Computed values

Q: What does PET-MAD corrected by r2SCAN, by classical dynamics give for TlCu4Se3 (space group Pnnm, No. 58) (element: Cu, temperature: 600, vacancies: 0)?
A: The base-10 logarithm of the tracer self-diffusion coefficient of copper at 600 K with no defects introduced (value or upper bound) is -5.99 log₁₀ of cm²/s and the activation energy for Cu diffusion in the perfect crystal from MD with a DFT-corrected potential is 0.33 eV.